r²SCAN gives a (11-20) slab of Co3Al (P-6m2) (6.4 Å slab) a D(E) averaged from about 0.2 eV below to about 0.2 eV above EF of 0.700 states/eV per atom, a DOS spin polarization near EF of -53.58 % and a largest local spin magnetic moment μ_spin of 2.068 μ_B.

GGA-PBEsol gives CaZrP2 (R3m) a lowest ω_opt(Γ) (< 0 if imaginary) of 137.2 cm-1.

BEEF-vdW gives a (110) slab of Zr5RhZn4 (P4/mmm) (9.4 Å slab) a D(E) averaged from about 0.2 eV below to about 0.2 eV above EF of 0.991 states/eV per atom.

DFT-LDA gives a Zn-for-Mg substitution (Zn_Mg) (site 3 of 3) in Mg5In (C2/m) (1/45 substitution) (remark: doubtful) a D(E) averaged from about 0.4 eV below to about 0.4 eV above EF of 0.397 states/eV per atom.

HSE gives a Hf-for-Ti substitution (Hf_Ti) (site 1 of 3) in TaTi5C4Si2 (P-3m1) (1/20 substitution) (remark: doubtful: it includes the strain energy of another functional's geometry) a substitution energy of 0.32 eV.

GGA-PBEsol gives Pd5Ni (R32) a D(E) averaged from about 0.4 eV below to about 0.4 eV above EF of 1.683 states/eV per atom, a DOS spin polarization near EF of -38.82 % and a largest local spin magnetic moment μ_spin of 0.974 μ_B.

GGA-PBEsol predicts that an In-for-Bi substitution (In_Bi) (11-fold site) in a sheet of CuBi (1/16 substitution) has a D(E) averaged from about 0.4 eV below to about 0.4 eV above EF of 0.339 states/eV per atom.

HISS gives a (001)-oriented slab of RbNaCdO2 (thickness t ≈ 7 Å (ordered-cell indices), Cs substitution at the outermost Rb sites) a calculated minimum vertical band gap of 3.242 eV.

r²SCAN predicts that a (100) slab of MgTe (P4_2/mnm) (11.6 Å slab) has a surface formation energy of 0.23 J/m².

HSE06+D3(BJ) gives an atomically thin sheet of HfSeHBr (R3m) (2L) (remark: doubtful) an ionization energy of 6.62 eV.

r2SCAN+D3(BJ) gives Pd4TeSe3I8 (Cm) a D(E) averaged from about 0.4 eV below to about 0.4 eV above EF of 0.220 states/eV per atom.

r²SCAN gives a Cu-for-Au substitution (Cu_Au) in PdAuAg6 (P-6m2) (1/6 substitution) a D(E) averaged from about 0.4 eV below to about 0.4 eV above EF of 0.253 states/eV per atom.